Simulation summary

When Lu2PbI2 in R-3m, #166 (-1.5% equibiaxial strain in (0001)) is calculated with r²SCAN+D3(BJ), the E_strained − E_unstrained is 3.960 meV atom⁻¹ and the mean biaxial stress (tension positive) is -1.213 GPa.